Calculated properties

Task: estimate the ωB97X-D3(BJ) result for gaseous Fe(iPr-amd) (name: (N,N'-diisopropylacetamidinato)iron) (remark: a ground state's spin is unsure).
Answer: Hirshfeld charge on the Fe atom 0.14 e, Hirshfeld charge on the N,N'-diisopropylacetamidinato ligand -0.14 e, Hirshfeld spin population on the Fe atom 4.69 and Hirshfeld spin population on the N,N'-diisopropylacetamidinato ligand 0.30

Q: What does r2SCAN give for an In atom (bonded to 6 O; 3.94 Å from the defect) at an O vacancy (charge +2; the missing O was bonded to 1 In, 1 Ga and 2 Zn; nearest metals In at 2.2 Å, Ga at 2.4 Å, Zn at 2.4 Å, Zn at 2.5 Å and In at 3.6 Å) in a-InGaZnO4 (cooling rate 270 K/ps) (remark: not checked against measurements; a learned potential made the glass; without the cell's charged background, about 0.2 eV higher per unit of positive charge; with the core hole its sign may differ)?
A: The initial-state In 1s binding-energy shift (relative to its element's mean in the defect-free film) is 0.53 eV and the initial-state In 1s binding-energy shift (relative to the same atom without the defect) is 0.03 eV.

Q: What does r2SCAN give for a Ga atom (neighbours O at 1.89, 1.95, 1.98, 2.03 and 2.05 Å; nearest metal Ga at 3.02 Å; 1.79 Å from the defect) at an O vacancy (charge +1; the missing O was bonded to 1 In and 3 Ga; nearest metals Ga at 1.8 Å, Ga at 1.8 Å, Ga at 2.3 Å, In at 2.8 Å and Ga at 3.1 Å) in indium gallium oxide (amorphous, 1 In per 2 Ga) (remark: a learned potential made the glass; this form is never the stable one in HSE06)?
A: The net s spin on the atom (in its PAW sphere) is 0.018 electrons, the net p spin on the atom (in its PAW sphere) is 0.020 electrons and the net d spin on the atom (in its PAW sphere) is 0.009 electrons.

Q: What does r2SCAN+rVV10 give for a surface O atom (bonded to 2 H and 2 Al; donating 3 H bonds to O; level with the adsorbate-free surface's top heavy atom) beside reacted hexafluoroacetylacetone (enol) (split into C5HF6O2 (with no bond to the surface) and H (on O)) on surface-hydroxylated (0001) α-Al2O3 (areal density of bridging OH = 15.3 nm⁻²) (adsorbed at an areal density of 0.73/nm²) (remark: other products may be lower)?
A: The shortest bond length O-H is 1.00 Å, the longest bond length O-H is 1.02 Å, the shortest bond length O-Al is 1.91 Å, the longest bond length O-Al is 2.13 Å and the shortest hydrogen-bond length from H to its acceptor (donated to O) is 1.56 Å.

Q: What does r2SCAN+rVV10//rev-vdW-DF2 give for H–P bond breaking in PH* to yield H* and P* on Si-terminated PtSi(011) (crystal axes b < a < c) (remark: not checked against measurements)?
A: The reaction energy (each species adsorbed separately) is -0.30 eV.

Task: estimate the r2SCAN+rVV10 result for a short-circuited SrRuO3/BaTiO3/SrRuO3 (001) capacitor with a tetragonal P4mm film and SrO-terminated electrodes (17 cation planes thick, ending in TiO2, cubic perovskite SrRuO3 strained to fit the film, abrupt single-domain model, with Al in place of all the outermost cations at its top interface, polarized toward the top interface, reached by spontaneous reversal from the opposite polarity, planes counted from the interface that the polarization points away from) (remark: not checked against measurements).
Answer: density of states at the Fermi level in cation plane 1 0.027 per eV per cation, density of states at the Fermi level in cation plane 2 0.0012 per eV per cation, density of states at the Fermi level in cation plane 3 0.00063 per eV per cation, density of states at the Fermi level in cation plane 4 2.1e-05 per eV per cation, density of states at the Fermi level in cation plane 5 1.8e-05 per eV per cation and density of states at the Fermi level in cation plane 6 5.3e-07 per eV per cation

Task: estimate the r2SCAN result for the Σ19 (331)[1-10] symmetric tilt grain boundary in fluorite CoSi2 (remark: not checked against measurements).
Answer: grain boundary energy 0.903 J/m² and excess volume per area 0.10 Å

Q: What does HSE06 ΔSCF on r2SCAN+rVV10 geometries give for a C atom (in C2H6Al; bonded to 3 H and Al; one of 2 alike) of reacted AlHMe2 (inserted into a surface Si-Si bond) on dimerized Si(100) (2×1) with a monolayer of H, one on each dimer atom (adsorbed at an areal density of 0.85/nm²) (remark: its lab check passed, but had no case like this; other products may be lower)?
A: The core-level C 1s binding energy (from the vacuum level of the adsorbate-free surface, calibrated to one measured line) is 288.03 eV.

Task: estimate the r2SCAN result for an O atom (bonded to 5 Zn; 3.61 Å from the defect) at interstitial H (charge -1; as a hydroxyl; nearest metals In at 2.3 Å, Zn at 2.4 Å, Zn at 2.5 Å, Zn at 2.5 Å and Zn at 2.6 Å) in indium zinc oxide (amorphous, 1 In per 5 Zn) (remark: not checked against measurements; a learned potential made the glass; metals trap two of the electrons, and in HSE06 such forms are almost never as stable as charge +1; without the cell's charged background, about 0.2 eV higher per unit of positive charge; with the core hole its sign may differ).
Answer: initial-state O 1s binding-energy shift (relative to its element's mean in the defect-free film) 0.40 eV and initial-state O 1s binding-energy shift (relative to the same atom without the defect) -0.19 eV

Q: What does PBE0-D3(BJ)//ωB97X-D3(BJ) give for the ionizing electron–Ru(CO)3(NH3) collision in the gas phase that yields the Ru(CO)3 cation, a neutral NH3 fragment and 2 free electrons (remark: not checked against measurements)?
A: The thermochemical threshold energy at 0 K is 8.93 eV.

Task: estimate the ωB97M-V/SMD//B3LYP-D4 result for the aqueous oxidation of the Si-P bond of SiH2(OH)-PH2 (a cluster model of phosphorus-doped silicon) by H2O2 (microsolvated by 3 additional H2O, c(etchant) = 1 mol/L, oxidation in multiple steps) (remark: this method missed its lab check; in ωB97M-V/SMD it lies below a neighboring minimum, so is no barrier from that side).
Answer: Gibbs energy of the first transition state relative to the separated reactants (Si-O forms and H transfer, 25 °C) 75.4 kJ/mol

Q: What does ωB97X-D3(BJ) give for gaseous Zr(OMe)3⁻ (singlet, anion of: trimethoxozirconium)?
A: The zero-point energy is 3.326 eV.